Calculated properties

Formula; Space group; Functional; Absorptive part ε2 of the interband dielectric function averaged from 800 to 2500 nm
ZrZn2Sn; P4/mmm; r²SCAN; 14